DFT results

The reaction Mo(cht)(CO)3 → Mo(cht)(CO)2* + CO (Mo(cht)(CO)3 = tricarbonyl(cycloheptatriene)molybdenum) at a full inhibitor layer of acetic acid (bound by AcOH + OH* → C2H3O2* + H2O; 3.4 per nm²), less one molecule per cell, on a-SiO₂ (4.1 OH/nm²) (1.45 nm² cell, gas at 10 Pa) was studied in transition-state theory on ωB97M-V//r2SCAN+rVV10 (remark: not checked against measurements; from a constrained structure, not a true saddle; one patch of a glass that a learned potential made; the slab has a lower form; with estimated vibrations), where its log10 of the net rate per site in s⁻¹, ignoring competing reactions (150 °C) equals -17.8, its log10 of the net rate per site in s⁻¹, ignoring competing reactions (250 °C) equals -14.6 and its log10 of the net rate per site in s⁻¹, ignoring competing reactions (350 °C) equals -12.5.
The reaction N-H* + HfCpCl3 → N-Hf(C5H5)Cl2* + HCl (HfCpCl3 = trichloro(cyclopentadienyl)hafnium) at a full inhibitor layer of acetic acid (bound by AcOH + NH2* → C2H3O2* + NH3; 4.3 per nm²) on a-Si₃N₄ with an areal density of 4.3 per nm² for NH₂ and 4.3 per nm² for NH (1.16 nm² cell, gas at 10 Pa) was studied in transition-state theory on ωB97M-V//r2SCAN+rVV10 (remark: not checked against measurements; its edge-sharing tetrahedra may be unusually reactive; one patch of a glass that a learned potential made; the slab has a lower form; with estimated vibrations), where its log10 of the net rate per site in s⁻¹, ignoring competing reactions (150 °C) equals -11.2, its log10 of the net rate per site in s⁻¹, ignoring competing reactions (250 °C) equals -9.8 and its log10 of the net rate per site in s⁻¹, ignoring competing reactions (350 °C) equals -8.8.